| Compound | Case | Theory | Remark | Result |
|---|---|---|---|---|
| reaction AlH2(iPr-amd)* → AlH(iPr-amd)* + H* on Cu(111) | iPr-amd: N,N'-diisopropylacetamidinate | rev-vdW-DF2 | - | Al-H bond length in the transition state (breaking bond) 1.97 Å; magnitude of the imaginary frequency at the transition state in the rigid-slab approximation 149 cm^-1; total net Bader charge of the adsorbed species in the TS geometry 0.43 e; ΔE_ZPE‡ for the forward reaction -0.05 eV |
| the reaction AlH2(Cp)* → AlH(Cp)* + H* on Al/Rh-terminated RhAl(110) | - | rev-vdW-DF2 | - | Al-H bond length in the transition state (breaking bond) 2.72 Å; magnitude of the imaginary frequency at the transition state in the rigid-slab approximation 274 cm^-1; total net Bader charge of the adsorbed species in the TS geometry -0.07 e; ΔE_ZPE‡ for the forward reaction -0.04 eV |
| reaction AlH2(dmap)* → AlH(dmap)* + H* on Al-terminated θ-CuAl2(001) | dmap: 1-dimethylamino-2-propoxide | rev-vdW-DF2 | - | Al-H bond length in the transition state (breaking bond) 3.40 Å; magnitude of the imaginary frequency at the transition state in the rigid-slab approximation 414 cm^-1; total net Bader charge of the adsorbed species in the TS geometry -1.01 e; ΔE_ZPE‡ for the forward reaction -0.08 eV |
| the reaction AlH3Br* + TaBr4* → TaHBr4* + AlH2Br* on Al-terminated Al3Ta(110) | - | rev-vdW-DF2 | - | Al-H bond length in the transition state (breaking bond) 2.25 Å; H-Ta bond length in the transition state (forming bond) 3.02 Å; magnitude of the imaginary frequency at the transition state in the rigid-slab approximation 245 cm^-1; total net Bader charge of the adsorbed species in the TS geometry -2.98 e; ΔE_ZPE‡ for the forward reaction -0.04 eV |
| the reaction AlH2F* → AlHF* + H* on Rh(111) | - | rev-vdW-DF2 | - | Al-H bond length in the transition state (breaking bond) 2.42 Å; magnitude of the imaginary frequency at the transition state in the rigid-slab approximation 358 cm^-1; total net Bader charge of the adsorbed species in the TS geometry 0.96 e |
| elementary step AlHCl₂* → AlCl₂* + H* at the Al/Ir-terminated (110) surface of IrAl | - | rev-vdW-DF2 | - | Al-H bond length in the transition state (breaking bond) 3.07 Å; magnitude of the imaginary frequency at the transition state in the rigid-slab approximation 144 cm^-1; total net Bader charge of the adsorbed species in the TS geometry 0.33 e; ΔE_ZPE‡ for the forward reaction -0.07 eV |
| elementary step AlHBr₂* + * → AlBr₂* + H* on W(110) | - | rev-vdW-DF2 | - | Al-H bond length in the transition state (breaking bond) 2.16 Å; magnitude of the imaginary frequency at the transition state in the rigid-slab approximation 616 cm^-1; total net Bader charge of the adsorbed species in the TS geometry -0.14 e; ΔE_ZPE‡ for the forward reaction -0.07 eV |
| reaction AlH(N(CH3)3)* → Al(N(CH3)3)* + H* on Al-terminated γ-TiAl(110) | - | rev-vdW-DF2 | - | Al-H bond length in the transition state (breaking bond) 2.02 Å; magnitude of the imaginary frequency at the transition state in the rigid-slab approximation 405 cm^-1; total net Bader charge of the adsorbed species in the TS geometry -0.81 e; ΔE_ZPE‡ for the forward reaction -0.07 eV |
| the reaction AlHBr* → AlBr* + H* on Al/Sc-terminated Al3Sc(111) | - | rev-vdW-DF2 | - | Al-H bond length in the transition state (breaking bond) 2.28 Å; magnitude of the imaginary frequency at the transition state in the rigid-slab approximation 479 cm^-1; total net Bader charge of the adsorbed species in the TS geometry -0.91 e; ΔE_ZPE‡ for the forward reaction -0.06 eV |
| elementary step AlH(CH₃)₂Cl* → Al(CH₃)₂Cl* + H* at the Al/Ni-terminated (110) surface of NiAl | - | rev-vdW-DF2 | the saddle is mainly another motion than the bond's breaking | Al-H bond length in the transition state (breaking bond) 1.75 Å; magnitude of the imaginary frequency at the transition state in the rigid-slab approximation 126 cm^-1; total net Bader charge of the adsorbed species in the TS geometry -0.83 e; ΔE_ZPE‡ for the forward reaction -0.03 eV |
| the reaction AlH2(N(CH3)3)* → AlH(N(CH3)3)* + H* on Al/Co-terminated CoAl(110) | - | rev-vdW-DF2 | - | Al-H bond length in the transition state (breaking bond) 2.14 Å; magnitude of the imaginary frequency at the transition state in the rigid-slab approximation 329 cm^-1; total net Bader charge of the adsorbed species in the TS geometry 0.71 e |
| elementary step AlHCl₂* + * → AlCl₂* + H* on Ru(0001) | - | rev-vdW-DF2 | - | Al-H bond length in the transition state (breaking bond) 2.48 Å; magnitude of the imaginary frequency at the transition state in the rigid-slab approximation 345 cm^-1; total net Bader charge of the adsorbed species in the TS geometry 0.33 e; ΔE_ZPE‡ for the forward reaction -0.07 eV |
| reaction AlH(N(CH3)3)* → Al(N(CH3)3)* + H* on Al-terminated RuAl(100) | - | rev-vdW-DF2 | - | Al-H bond length in the transition state (breaking bond) 3.29 Å; magnitude of the imaginary frequency at the transition state in the rigid-slab approximation 386 cm^-1; total net Bader charge of the adsorbed species in the TS geometry -0.94 e; ΔE_ZPE‡ for the forward reaction -0.09 eV |
| reaction AlH(Cp)* → Al(Cp)* + H* on Al-terminated Al3Ti(110) | - | rev-vdW-DF2 | - | Al-H bond length in the transition state (breaking bond) 3.20 Å; magnitude of the imaginary frequency at the transition state in the rigid-slab approximation 364 cm^-1; total net Bader charge of the adsorbed species in the TS geometry -0.69 e; ΔE_ZPE‡ for the forward reaction -0.03 eV |
| AlH* + * → Al* + H* on Co(0001), with * a surface site | - | rev-vdW-DF2 | the saddle is mainly another motion than the bond's breaking | Al-H bond length in the transition state (breaking bond) 1.64 Å; magnitude of the imaginary frequency at the transition state in the rigid-slab approximation 618 cm^-1; total net Bader charge of the adsorbed species in the TS geometry 0.78 e; ΔE_ZPE‡ for the forward reaction -0.04 eV |